According to r2SCAN+rVV10 on rev-vdW-DF2 geometries, an ordered monolayer of the amine C8H19N (R-NH2 → RNH2*, R = octyl) on adsorbate-free Cu(111) surface (surface density 5.21 molecules per nm², 2 in each cell) (remark: this kind of calculation missed its lab check; such changes were mostly too negative; not every molecule is bonded to the surface) has a change in work function on coating of -2.02 eV. According to B3LYP-D4/C-PCM, the second intermediate in the aqueous cleavage of the Ge-O bond of Ge(OH)3-OGe(OH)3 (a cluster model of GeO2) by water (3 further explicit waters, in pure water, associative path; at this point: adduct) has a Ge-O distance (bond to the leaving group) of 1.903 Å. According to ωB97M-V//ωB97X-D3(BJ), the gas-phase dissociation AlHMe2⁺ → AlHMe⁺ + CH3 (remark: not checked against measurements) has a dissociation energy at 0 K of 0.87 eV. At the optB88-vdW//rev-vdW-DF2 level, MoO(C6H6)* → Mo(C6H6)* + O* on Mo(110) (remark: this method puts whole depositions too far uphill) shows a reaction energy (each species adsorbed separately) of -0.20 eV.